First-principles data

Cu adatom (single) on Cu(111), top layer Cu_3Ta in composition; transition-state theory on r²SCAN+rVV10 (remark: not checked against measurements; the added element's arrangement is assumed); jump rate per path along the easiest diffusion direction at 25 °C 570000 s⁻¹; jump rate per path along the easiest diffusion direction at 100 °C 1.3e+07 s⁻¹; jump rate per path along the easiest diffusion direction at 250 °C 4.5e+08 s⁻¹; jump rate per path along the easiest diffusion direction at 400 °C 3.2e+09 s⁻¹
a single Mo adatom on Ru(0001) with Sb in a quarter of its top layer; transition-state theory on RPBE with PBEsol's prefactor (remark: not checked against measurements; the added element's arrangement is assumed); jump rate per path along the easiest diffusion direction at 25 °C 2e-06 s⁻¹; jump rate per path along the easiest diffusion direction at 100 °C 0.0090 s⁻¹; jump rate per path along the easiest diffusion direction at 250 °C 130 s⁻¹; jump rate per path along the easiest diffusion direction at 400 °C 27000 s⁻¹